Simulation summary

r2SCAN+rVV10 gives SrCdGeSe4 [Ama2] a mean Bader basin volume (Sr) of 19.9 Å³, a mean Bader basin volume (Cd) of 21.0 Å³, a mean Bader basin volume (Ge) of 14.9 Å³ and a mean Bader basin volume (Se) of 34.0 Å³.